First-principles data

PBE+D3(BJ) run on monoclinic Bi2Sb2Se3Te3 (Cm), two-dimensional crystal, 2 layers finished: mean distance to the nearest neighbour = 2.921 Å, height between the outermost atoms = 17.21 Å, mean spacing of the layers = 9.843 Å
PBEsol run on (100)-oriented orthorhombic AgInCuSn surface (Pmn21), 6.2 Å film finished: mean distance to the nearest neighbour = 2.614 Å, distance between the film's outermost nuclei = 4.675 Å, shortest distance between two atoms = 2.541 Å
r2SCAN run on (001)-oriented tetragonal elemental cadmium surface (I4/mmm), 13.0 Å film finished: mean distance to the nearest neighbour = 2.955 Å, distance between the film's outermost nuclei = 11.57 Å, shortest distance between two atoms = 2.890 Å
PBE run on silicon(IV) sulfide, film, in (110) orientation,, about 14 Å thick, with Se for the outermost S finished: mean distance to the nearest neighbour = 2.137 Å, height between the outermost atoms = 14.12 Å, distance from a replaced site to the nearest atom of the rest of the film = 2.089 Å